complex of a Zn vacancy and added H near the a-HfO2/a-InGaZn4O7 heterointerface, distance from interface 1 into the amorphous InGaZn4O7: 2.2 Å
functional: DFT-HSE06
remark: one site in one model; the defect moves or rebonds away from this site; includes a wider rearrangement of the stack; the passivant doesn't stay bonded at the defect; not checked against measurements
E_bind (> 0 if bound) relative to interstitial H 5.8 Å into amorphous InGaZn4O7, EF at VBM (a-InGaZn4O7): 0.43 eV
binding energy (positive if bound) relative to interstitial H 5.8 Å into the amorphous InGaZn4O7, Fermi level at mid-gap of amorphous InGaZn4O7: 0.70 eV